compound	symmetry	system	functional	remark	result
Li10BaMg2	#69	-	PBEsol with the coupling to phonons	-	γ 25.73 mJ/(mol K²)
BiScSe	#129	-	r2SCAN meta-GGA	-	E_f -1.2 eV per atom
Ba3Al2P4	#62	-	r2SCAN meta-GGA	-	V/N 27 Å3/atom
Tm12Fe3In2	#139	-	r2SCAN meta-GGA	4f moments left out	maximum local magnetic moment 2.61 μ_B; J_s 0.00 T; absolute value of the spin polarization at E_F 0.00 %; energy of the lowest non-ferromagnetic order relative to the ferromagnetic state -7 meV per magnetic atom
AlSbO4	Cmmm	-	r2SCAN meta-GGA	-	magnetization M 0.0 μB per atom
ordered Bi2Se1.5S1.5	#26	-	HSE06 hybrid DFT	-	calculated band gap E_g 1.7 eV
KDyTe2	R-3m	(0001) surface	r2SCAN meta-GGA	-	γ_surf 0.4 J m⁻²
KSb3O4Cl2	#38	-	derived from AMSET without the carriers' screening of phonons (r2SCAN's bands fitted to HSE06's, with spin-orbit coupling), and from the phonons' Boltzmann equation (r2SCAN+rVV10)	-	maximum n-type thermoelectric figure of merit at room temperature using the computed κ_L 0.0259